With HSE06@PBE, we obtain for the (1 0 0) Ga3P2As surface [I-4m2, #119] (film 7.7 angstroms in thickness) a calculated E_g^dir of 2.339 eV.